{"compound": "α-cristobalite SiO2(101) slab bearing 4.9 single silanols (≡Si-OH) per square nanometer of surface", "system": "band of the Si-O stretch of OH bonded to Si (one mode per cell) at the reacting site after the step O-H* + RuCp2 → O-Ru(C5H5)* + CpH, supercell cross-section 1.6 nm²", "method": "r²SCAN+rVV10", "remark": "not checked against measurements; the product may have lower forms", "IR band intensity per simulation cell (electric field along the surface normal) [km/mol]": 54}